First-principles data

We ran PET-MAD-S 1.6 (machine-learned potential) on orthorhombic Pd2Pt6Zr (Imm2) and found that its bulk modulus is 194 GPa.